* CsRbPdS<sub>2</sub> (010) surface (Imm2, orthorhombic), film thickness 11.0 Å: r²SCAN+SOC electron affinity 3.42 eV
* MgPb<sub>6</sub>S<sub>7</sub> (100) surface (C2/m, monoclinic), film thickness 12.9 Å: HSE06 mean distance to the nearest neighbour 2.660 Å, distance between the film's outermost nuclei 11.65 Å, shortest distance between two atoms 2.504 Å
* Ru<sub>2</sub>O<sub>5</sub> (C2/m, monoclinic), neutral Ru vacancy (VRu), calculated in a cell of 28 atoms: GAM density of states within about 0.4 eV of the Fermi level 0.571 states/eV per atom
* Ti<sub>4</sub>Co<sub>7</sub>Ge<sub>6</sub> (Im-3m, cubic), As-for-Co substitution (AsCo) (6-fold site), substituted fraction x = 1/14: PBEsol lattice constant a 7.658 Å, mean distance from the doped site to its 6 nearest neighbours 2.517 Å, change in volume per atom 3.960 %
* CsNi2F6 (I41/amd): r2SCAN density of states within about 0.4 eV of the Fermi level 0.249 states/eV per atom, spin polarisation near the Fermi level 51.33 %, largest spin moment on one atom 1.378 μB
* BeZn<sub>2</sub>SSe<sub>2</sub> (Imm2, orthorhombic): r2SCAN volume 19.8 Å³/atom
* Ca<sub>2</sub>In<sub>4</sub>O<sub>7</sub>N (P1, triclinic), widely separated impurity pair: r2SCAN net spin moment of the cell 2 μB, largest spin moment on one atom 0.523 μB
* YNb2Ru3 (P4/mmm), (110) surface, 8.9 Å film: HSE06 computed band gap 0.00 eV
* GaBAs<sub>2</sub> (11-20) surface (P3m1, trigonal), film thickness 11.0 Å: r2SCAN electron affinity 4.18 eV
* PdTl<sub>2</sub>Cl<sub>6</sub> (Fm-3m, cubic): r2SCAN volume 26.3 Å³/atom
* LuZrCoNiAl (Pmm2, orthorhombic): BEEF-vdW computed band gap 0.00 eV
* BaRhGe<sub>3</sub> (100) surface (I4mm, tetragonal), film thickness 9.0 Å: r2SCAN surface energy 0.85 J/m2
* Ba<sub>3</sub>Ge<sub>4</sub> (Immm, orthorhombic): r2SCAN energy of formation -0.64 eV/atom
* Ti3FeS6 (P-31c), neutral Ti interstitial, 40-atom cell: r2SCAN (remark: doubtful) largest shift of a host atom 0.148 Å
* TiNi<sub>6</sub>Ga (P4/mmm, tetragonal): AM05 computed band gap 0.00 eV
* Y<sub>4</sub>Sc<sub>3</sub> (110) surface (I4/mmm, tetragonal), film thickness 12.1 Å: r2SCAN work function 2.77 eV
* Hf<sub>2</sub>Ta<sub>5</sub>NbC<sub>8</sub> (R3m, rhombohedral): PET-MAD-S 1.6 (machine-learned potential) elastic constant C44 203.5 GPa, Poisson's ratio (Hill average) 0.248
* Hf<sub>2</sub>TiSSe<sub>5</sub> (P3m1, trigonal), Br-for-S substitution (BrS), substituted fraction x = 1/4: rVV10 density of states within about 0.4 eV of the Fermi level 0.330 states/eV per atom
* ScCuAgAl<sub>3</sub> (P6<sub>3</sub>/mmc, hexagonal): OFR2 density of states within about 0.4 eV of the Fermi level 0.310 states/eV per atom
* AuAg<sub>7</sub> (Fm-3m, cubic), Mg-for-Ag substitution (MgAg) (next to 12 Ag), substituted fraction x = 1/28: AM05 density of states within about 0.4 eV of the Fermi level 0.275 states/eV per atom
* SnAu (Pm-3m), (110) surface, 9.9 Å film: HSE06 (remark: doubtful) work function 4.33 eV
* Hf<sub>4</sub>Ti<sub>3</sub>N<sub>7</sub> (R3m, rhombohedral): LDA density of states within about 0.4 eV of the Fermi level 0.356 states/eV per atom
* 211 MAX phase Nb<sub>2</sub>AlC, Sr-for-Nb substitution (SrNb), substituted fraction x = 1/16: r2SCAN density of states within about 0.4 eV of the Fermi level 0.353 states/eV per atom
* 21R-SiC: r²SCAN+D3(BJ)-ATM computed widest gap near the Fermi level 2.211 eV, computed gap between filled and empty levels 2.211 eV; vs expt.: band gap 2.86 eV (21R, exciton energy gap, at 4.2 or 6 K)
* Ba5SrZrO8 (Immm): PBEsol hole mass (harmonic mean over directions) 0.930 m_e, shear modulus (Hill average) 43.94 GPa, Young's modulus (Hill average) 112.1 GPa, energy of mixing from Sr6ZrO8 and Ba6ZrO8 in the Fm-3m structure 10.04 meV/atom, Poisson's ratio (Hill average) 0.275, longitudinal speed of sound in a polycrystal 5.043 km/s
* Au<sub>4</sub>Ag<sub>5</sub> (110) surface (I4/mmm, tetragonal), film thickness 12.2 Å: r2SCAN work function 4.67 eV
* YScRuAg (P4mm): HSE12s+SOC computed band gap 0.00 eV
* RhSbS<sub>3</sub> (P2<sub>1</sub>/m, monoclinic), atomically thin sheet, number of layers: 3: HSE06+D3(BJ) computed band gap 0.78 eV
* LaIn<sub>2</sub>BiSe<sub>4</sub> (P2/m, monoclinic), S-for-Se substitution (SSe) (next to 2 Bi, 3 In and 1 La), substituted fraction x = 1/16: HSE06 (remark: doubtful: it includes the strain energy of another functional's geometry) substitution energy 0.00 eV
* ordered HfAs<sub>0.5</sub>P<sub>0.5</sub> (R-3m, rhombohedral): OFR2 (remark: doubtful: it includes the strain energy of another functional's geometry) energy of formation -1.19 eV/atom
* NbMo<sub>3</sub>Se<sub>7</sub>Te (P1, triclinic): HSE06+D3(BJ) density of states within about 0.4 eV of the Fermi level 0.276 states/eV per atom
* LaVOSe2 (C2/m), (010) surface, 7.8 Å film: PBEsol work function 3.84 eV